According to r2SCAN+rVV10, rhombohedral Rb2SrBe2H8 [R-3m] has an absolute value of eQV_zz/h at the strontium nucleus of 25.8 MHz, a highest ν_NQR(Sr) of 4.29 MHz, an electric field gradient Vzz at Be of -0.085 ×10²¹ V/m², a ηQ(Be) of 0.00, an absolute value of eQV_zz/h at the beryllium nucleus of 0.109 MHz and a highest ν_NQR(Be) of 0.054 MHz.

At the r2SCAN+rVV10 level, monoclinic La6As3P2Se [C2/m] shows a C_abs/V of a small sphere in water (400–700 nm) of 9.9 μm²/μm³ and a C_abs/V of a small sphere in water (700–1350 nm) of 2.7 μm²/μm³.

At the hybrid DFT (HSE06) level, monoclinic GaV3O9 [C2/c] shows a calculated bandgap energy of 3.95 eV.

According to DFT (r2SCAN), monoclinic Ag5In [C2/m] has an average Bader volume per Ag atom of 18.0 Å3 and an average Bader volume per In atom of 18.1 Å3.